Simulation summary

gaseous Sn(NH2)4, name: tetraamidotin
functional: binary-encounter-Bethe (BEB) theory on G0W0 levels//ωB97X-D3(BJ)
remark: not checked against measurements
⟨σ_ion v⟩ for Maxwellian electrons at kT_e = 2 eV: 4.9e-16 m³/s
⟨σ_ion v⟩ for Maxwellian electrons at kT_e = 3 eV: 3.7e-15 m³/s
⟨σ_ion v⟩ for Maxwellian electrons at kT_e = 5 eV: 2.2e-14 m³/s
⟨σ_ion v⟩ for Maxwellian electrons at kT_e = 10 eV: 1.1e-13 m³/s

ligand redistribution SiHI2CH3(g) + Al(CH3)3(g) → SiI2(CH3)2(g) + AlH(CH3)2(g)
functional: transition-state theory with Eckart tunneling on PBE0-D3(BJ)//ωB97X-D3(BJ)
remark: not checked against measurements
log₁₀ of the rate coefficient in cm³ molecule⁻¹ s⁻¹ at 100 °C in the high-pressure limit: -25.6
log₁₀ of the rate coefficient in cm³ molecule⁻¹ s⁻¹ at 200 °C in the high-pressure limit: -23.6
log₁₀ of the rate coefficient in cm³ molecule⁻¹ s⁻¹ at 300 °C in the high-pressure limit: -22.2
log₁₀ of the rate coefficient in cm³ molecule⁻¹ s⁻¹ at 400 °C in the high-pressure limit: -21.2

isolated titanium adatom at a B step on Ti(0001)
functional: transition-state theory on PBEsol
remark: the same calculation in r2SCAN+rVV10 missed its lab check on barriers; functionals disagree on its spin
single-path rate of adatom descent at the step via the hopping mechanism at 25 °C: 5.2e-11 s⁻¹
single-path rate of adatom descent at the step via the hopping mechanism at 100 °C: 1.9e-06 s⁻¹
single-path rate of adatom descent at the step via the hopping mechanism at 250 °C: 0.29 s⁻¹
single-path rate of adatom descent at the step via the hopping mechanism at 400 °C: 220 s⁻¹

MgO [Fm-3m], B atom occupying a Mg lattice site paired with a Li atom occupying a Mg lattice site, lowest formation energy configuration for each q
functional: DD-r²SCAN
remark: the supercell may bias an open shell's anisotropy; not checked against measurements
P_min (q = -1, EF at VBM), lowest principal value of the elastic dipole tensor Pij (P > 0 for expansion): -3.6 eV
middle principal elastic dipole moment at charge -1, Fermi level at VBM (sign convention: positive expands the crystal): -1.4 eV
maximum eigenvalue of the elastic dipole tensor Pij for q = -1 and EF = E_VBM (positive = expansive): 8.2 eV

decomposition of HCHO* into HCO* and H* over Ru(0001) with MeCp preadsorbed at 1.9 × 10¹⁴ cm⁻², periodic surface cell of 1.59 square nanometres
functional: RPBE//rev-vdW-DF2
remark: any barrier to entering the layer is left out
transition-state energy relative to the gas-phase reactant: -0.47 eV

gas-phase protolysis Ru(CH3)Cp(CO)2 + HCl → Ru(CH3)Cl(CO)2 + CpH
functional: PBE0-D3(BJ)//ωB97X-D3(BJ)
remark: the same calculation in ωB97M-V missed its lab check on transition metals' reaction enthalpies
heat of reaction ΔH at 298 K: 110.6 kJ mol⁻¹

hydroxylated (0001) surface of α-Al2O3 at a bridging OH coverage of 15.3 nm⁻², band of the Al-O stretch of OH bonded to two Al (mixed with the bend of OH bonded to two Al; one mode per cell) at the reacting site after the step O-H* + (O)2HfCl2* → (O)3HfCl* + HCl (earlier: HfCl4 binds at O-H and loses Cl as HCl, then the grafted group loses Cl as HCl to another O-H), slab model with a cell area of 1.4 nm²
functional: rev-vdW-DF2
remark: not checked against measurements; the product may have lower forms; less sure, as it couples to atoms that were held
IIR per cell (E ⊥ surface): 14 km/mol

HfZrO4 [Pc], Si on Hf's site next to a vacancy of O, polar orthorhombic phase, Hf and Zr in alternate (001) planes, charge +1, spin 1/2, on the O site with 2 Hf and 2 Zr at a mean 2.19 Å, about C1 symmetry, nucleus: O with 2 Hf at 2.14 to 2.20 Å and 2 Zr at 2.15 to 2.26 Å, 2.2 Å from the atom with the most spin
functional: r²SCAN on HSE06 geometries
remark: this charge is never the stable one; in a test radical the isotropic part was over 25% off the all-electron value
¹⁷O A_iso: -14.5 MHz
anisotropic ¹⁷O hyperfine coupling constant b (A∥ = a + 2b): -3.97 MHz

wurtzite GaN, Fe atom occupying a Ga lattice site paired with a S atom occupying a N lattice site, charge +1, spin 5/2, about C3v symmetry, nucleus: Ga with 4 N at 1.93 to 1.96 Å, 2.92 Å from the atom with the most spin, mean of 3 alike
functional: HSE06
remark: the isotropic part lacks core polarization
principal value of A(⁶⁹Ga) closest to zero: 4.42 MHz
⁶⁹Ga principal hyperfine coupling constant (second largest in magnitude): 5.16 MHz
principal value of A(⁶⁹Ga) with the greatest magnitude: 7.92 MHz

near-interfacial H_i defect in the a-HfO2/single-layer WS2 heterostructure, z = 4.3 Å into a-HfO2 (z = 0 at interface 1), bonding neighbors: q = +1, 1 Hf + 1 O, and q = -1, 2 Hf
functional: HSE06+D3(BJ)
remark: one site in one model; its depth differs with its charge; this method missed its lab check
effective U for charge state 0: -4.02 eV

Ga2O3 with an amorphous structure, O atom (neighbours Ga at 1.85 Å (which has 4 O), Ga at 1.88 Å (4 O), Ga at 1.88 Å (2 O); 2.6 Å from the defect) at an O vacancy holding one H (charge 0; as H on metal; the missing O was bonded to 3 Ga; nearest metals Ga at 1.9 Å, Ga at 2.2 Å, Ga at 2.3 Å, Ga at 3.0 Å and Ga at 3.5 Å)
functional: HSE06 on r²SCAN geometries
remark: a learned potential made the glass; this form is never the stable one in HSE06
s-channel spin population in the atom's projector augmented-wave sphere: 0.009 electrons
atomic p spin population (PAW sphere): 0.044 electrons

monoclinic HfO2 [P2_1/c], Zr atom occupying a Hf lattice site paired with interstitial Cu, charge +1, atom: O with 1 Cu at 1.97 Å, 2 Hf at 2.14 to 2.16 Å and 1 Zr at 2.15 Å, 2.0 Å from the defect
functional: PBEsol ΔSCF on r²SCAN geometries
remark: such values missed their lab check
O 1s XPS chemical shift vs. the equivalent site in the defect-free crystal: 0.61 eV
O 1s core-level binding energy shift relative to the average over O sites in the perfect crystal: 0.37 eV